Calculated properties

## Si-O• centre near the interface of SiO2 on Si(001), model 3, 5.3 Å into the amorphous SiO2 from interface 1, total charge 0, reaction: O-H + H′2 → O-H′ + HH′
r2SCAN results
remark: one path at one site in one model; the same calculation in HSE06 missed its lab check
ETS − EIS: 2.75 eV

## Si•(Si₂Ge) dangling bond near the SiO2/Si0.5Ge0.5(001) interface with the Si0.5Ge0.5 held to the Si in-plane lattice, 0.8 Å into the Si0.5Ge0.5 from interface 2, total charge 0, reaction: Si-H + HF → Si-F + H2
r2SCAN+rVV10 results
remark: one path at one site in one model; the reactants have a lower arrangement; not checked against measurements
ETS − EIS: 1.40 eV
reaction energy, ΔE: -0.34 eV